DFT results

[DD-PBE0] single water molecule incorporated molecularly or as two hydroxyl groups in amorphous InGaZnO4 with a low density of 5.53 g cm⁻³, at a site beside a void where it rests at charge 0 as two hydroxyls, with O bonded to In at 2.14 Å, In at 2.21 Å, In at 2.26 Å, and O bonded to In at 2.14 Å, In at 2.20 Å, Fermi level at the conduction band minimum, against water vapour (remark: a learned potential made the glass; not checked against measurements, and a related check on crystals missed; without dispersion; one site in one model): formation energy (charge 0) = -1.32 eV
[ωB97M-V//ωB97X-D3(BJ)] gas-phase dissociation RhCp(NH3)⁺ → RhCp + NH3⁺ (remark: not checked against measurements): dissociation energy at 0 K = 5.41 eV
[transition-state theory with Eckart tunneling on ωB97M-V//ωB97X-D3(BJ)] the gas-phase reaction Al(CH3CH(CH3)O)(CH3)2 + Si(OH)(NH2)3 → Al(CH3CH(CH3)O)(OSi(NH2)3)(CH3) + CH4, second reactant: a molecular model of a silanol on nitride; surface modeled: silicon nitride (remark: not checked against measurements; overstated, as the saddle lies below the reactants): log10 of the reaction probability per collision (100 °C, high-pressure limit) = -3.8, log10 of the reaction probability per collision (200 °C, high-pressure limit) = -4.7, log10 of the reaction probability per collision (300 °C, high-pressure limit) = -5.3, log10 of the reaction probability per collision (400 °C, high-pressure limit) = -5.6
[PBEsol on HSE06 geometries] sapphire (Al2O3), point defect Mg(Al), charge +1, spin 1, about C1 symmetry, nucleus: O with 3 Al at 1.84 to 1.92 Å and 1 Mg at 1.96 Å, 4.25 Å from the atom with the most spin: isotropic ¹⁷O hyperfine coupling a = -3.52 MHz, axial ¹⁷O hyperfine coupling b (A∥ = a + 2b) = -8.55 MHz, net spin on the atom (in its Voronoi cell) = 0.105 electrons
[RPBE on rescaled r²SCAN geometries] OsAl [Pm-3m], B trapped at a vacancy of Al, B next to 8 Os and 6 Al (remark: not checked against measurements; the lone vacancy reconstructs, with one Os atom moved from its own site to a site of Al): binding energy of interstitial B to the vacancy (positive if they attract, without zero-point energy) = 1.86 eV, binding energy of interstitial B to the vacancy (positive if they attract, with zero-point energy from r2SCAN) = 1.95 eV
[r²SCAN+rVV10//rev-vdW-DF2] AlCl3F* → AlCl3* + F* on Al/Rh-terminated RhAl(110) (remark: the same calculation in rev-vdW-DF2 missed its lab check; only an estimate, as no saddle converged): activation barrier from the adsorbed reactant = 1.27 eV
[r2SCAN] amorphous indium gallium zinc oxide with an atomic ratio of In:Ga:Zn = 2:1:1, O atom (bonded to 2 In and 1 Ga; 3.39 Å from the defect) at interstitial H (charge -1; as a hydroxyl; nearest metals Ga at 2.4 Å, Zn at 2.6 Å, Ga at 2.6 Å, Ga at 2.6 Å and In at 2.9 Å) (remark: not checked against measurements; a learned potential made the glass; the structure isn't a minimum in HSE06; metals trap two of the electrons, and in HSE06 such forms are almost never as stable as charge +1; includes a lasting rearrangement of the glass; without the cell's charged background, about 0.2 eV higher per unit of positive charge; with the core hole its sign may differ): initial-state O 1s binding-energy shift (relative to its element's mean in the defect-free film) = -0.03 eV, initial-state O 1s binding-energy shift (relative to the same atom without the defect) = 0.02 eV
[r2SCAN] amorphous In-Zn oxide (In:Zn = 1:3), O atom (bonded to 4 Zn; 3.19 Å from the defect) at interstitial H (charge -1; as a hydroxyl; nearest metals Zn at 2.2 Å, In at 2.4 Å, Zn at 2.5 Å, In at 2.6 Å and Zn at 2.6 Å) (remark: not checked against measurements; a learned potential made the glass; it may ionize in a larger cell; metals trap two of the electrons, and in HSE06 such forms are almost never as stable as charge +1; includes a lasting rearrangement of the glass; without the cell's charged background, about 0.2 eV higher per unit of positive charge; with the core hole its sign may differ): initial-state O 1s binding-energy shift (relative to its element's mean in the defect-free film) = 0.34 eV, initial-state O 1s binding-energy shift (relative to the same atom without the defect) = 0.02 eV
[optB88-vdW//r²SCAN+rVV10] a-Si3N4 surface bearing 4.3 NH2 groups and 4.3 NH groups per nm², reaction N-H* + WOCl4 → N-WCl4(OH)*, A = 1.16 nm² per cell (remark: not checked against measurements; its edge-sharing tetrahedra may be unusually reactive; one patch of a glass that a learned potential made; other bonds change too; the slab has a lower form): reaction energy (from the separated reactants to the adsorbed products, with the surface annealed) = -1.55 eV
[HSE06 on r²SCAN geometries] amorphous indium gallium zinc oxide with an atomic ratio of In:Ga:Zn = 1:3:2, H atom (neighbours Zn at 1.67 Å (which has 3 O), Ga at 2.01 Å (4 O), In at 2.12 Å (4 O); nearest O at 2.46 and 2.57 Å) at an O vacancy holding one H (charge +1; as H on metal; the missing O was bonded to 1 In, 1 Ga and 2 Zn; nearest metals Ga at 1.8 Å, Zn at 1.9 Å, In at 2.4 Å, Zn at 2.6 Å and Ga at 3.6 Å) (remark: such values missed their lab check, which had only other elements; a learned potential made the glass; the sign means little, as η is near 1): quadrupole coupling C_Q of ²H = -0.044 MHz, field-gradient asymmetry η = 0.90
[rev-vdW-DF2] transfer of one hydrogen atom from adsorbed MoO(NH3)(OH) to the Mo/N-terminated β-Mo2N(001) surface to leave adsorbed MoO2(NH3) (remark: this method puts whole depositions too far uphill): reaction energy (each species adsorbed separately) = -0.61 eV
[PBEsol + Boltzmann transport with a constant relaxation time] Li2In [Cmcm], r2SCAN structure, axes c < a < b (remark: the same calculation in r2SCAN missed its lab check on Hall coefficients for a constant mean free path): ordinary weak-field Hall coefficient at 295 K (negative if electron-like) (field along a) = 1.93 ×10⁻¹⁰ m³/C, ordinary weak-field Hall coefficient at 295 K (negative if electron-like) (field along b) = 0.771 ×10⁻¹⁰ m³/C, ordinary weak-field Hall coefficient at 295 K (negative if electron-like) (field along c) = 1.77 ×10⁻¹⁰ m³/C, ordinary weak-field Hall coefficient at 295 K (negative if electron-like) (averaged over directions) = 1.49 ×10⁻¹⁰ m³/C
[optB88-vdW//rev-vdW-DF2] the reaction Ir(C2H4)(acac)* → Ir(acac)* + C2H4* on Ir(111), acac: acetylacetonate (remark: the same calculation in rev-vdW-DF2 missed its lab check; the barrier may be too low, as DFT didn't follow the whole path): activation barrier from the adsorbed reactant = 0.79 eV
[PBEsol ΔSCF on r²SCAN+rVV10 geometries] bare Ru(0001), Mo atom (in C12H10Mo; bonded to 10 C, and to 2 Ru of the surface) of reacted Mo(C6H6)2 (split into C12H10Mo (on Ru) and 2 × H (on Ru)), coverage 0.99 per nm² (remark: not checked against measurements; other products may be lower; less sure for a transition metal in a compound): core-level Mo 3d5/2 binding-energy shift (relative to Mo bonded to 12 C in gaseous Mo(C6H6)2, after adding the adsorbate-free surface's work function) = 0.58 eV
[rev-vdW-DF2//r²SCAN+rVV10] a-SiO2 (4.1 OH/nm²), reaction O-H* + SiH3Cl → O-SiH2Cl* + H2, A = 1.45 nm² per cell (remark: r2SCAN+rVV10 missed its lab check on barriers; one patch of a glass that a learned potential made; the slab has a lower form): activation barrier (from the adsorbed state) = 1.19 eV, transition-state energy (relative to the separated reactants) = 0.67 eV
[r²SCAN+rVV10] Al0.67Sc0.33N (wurtzite), B content 16.7% of cation sites, (0001) film, +2% biaxial strain, one Al24Sc16B8N48 SQS, single-domain (remark: this method missed its lab check): piezoelectric constant d33,f of a clamped film (along its normal) = 17.12 pm/V